First-principles data

hexagonal KCdCO3F in P-6m2
functional: DFT (LDA)
remark: doubtful
harmonic mean of the directional hole effective masses: 6.054 mₑ

tetragonal Ba2FeSnO6 in P4/mmm, -1.5% [001] uniaxial strain
functional: DFT (PBEsol)
lattice constant a: 4.069 angstrom
cell parameter along the c axis: 7.857 angstrom
density: 6.960 g/cm³
mean nearest-neighbour distance: 2.120 angstrom
shortest Sn–neighbor distance in the first coordination shell: 2.034 angstrom
largest Sn–ligand distance in the first coordination shell: 2.086 angstrom